DFT results

According to DD-PBE0 on HSE06 geometries, Ni(Sn) in rutile O2Sn (P42/mnm) (charge -2, spin 1, approx. D2h) has a total spin-up minus spin-down population of the Ni atoms of 1.76 electrons, a total spin-up minus spin-down population of the O atoms of 0.22 electrons and a total spin-up minus spin-down population of the Sn atoms of 0.02 electrons.